DFT results

amorphous Ga-Zn oxide (Ga:Zn = 1:2), Zn atom (with a share of the trapped electrons; neighbours O at 2.03 and 2.05 Å; nearest metal Zn at 2.64 Å; 2.63 Å from the defect) at interstitial H (charge -1; as a hydroxyl; nearest metals Zn at 2.4 Å, Zn at 2.6 Å, Zn at 2.6 Å, Zn at 2.6 Å and Zn at 2.7 Å) | LAK on r²SCAN geometries (remark: such values missed their lab check; a learned potential made the glass; metals trap two of the electrons, and in HSE06 such forms are almost never as stable as charge +1; includes a lasting rearrangement of the glass) | quadrupole coupling C_Q of ⁶⁷Zn: 35.6 MHz | field-gradient asymmetry η: 0.45